First-principles data

* hexagonal AlTi4N3(0001) deposited on rhombohedral Te4O9(0001): r2SCAN+rVV10 interface dipole barrier 0.0158 eV